Within LDA, ordered Mg$_{0.5}$Zn$_{0.5}$Se (#160) is found to have a formation energy per atom of -0.9 eV atom⁻¹.